DFT results

We ran an optimally tuned hybrid with spin-orbit coupling on KAgSe (No. 129) and found that its computed band gap is 1.85 eV.
When Ba<sub>2</sub>Sc<sub>2</sub>O<sub>5</sub> (No. 46) is calculated with r²SCAN, the volume is 16.3 Å³/atom.